Compound & Theory & Magnetic moment at the erbium sites with 4f moments omitted [μ_B] \\
\hline
hcp Er & DFT-r2SCAN & 0.34 \\